We ran r2SCAN on HSE06 geometries on Ca_Hf–Ta_Hf in m-hafnia (charge -2, spin 1/2, about C1 symmetry, nucleus: O with 1 Hf at 1.98 Å, 1 Ta at 1.99 Å and 1 Ca at 2.33 Å, 1.99 Å from the atom with the most spin) (remark: in a test radical the isotropic part was over 25% off the all-electron value) and found that its isotropic ¹⁷O hyperfine coupling a is 1.52 MHz and its axial ¹⁷O hyperfine coupling b (A∥ = a + 2b) is -3.14 MHz.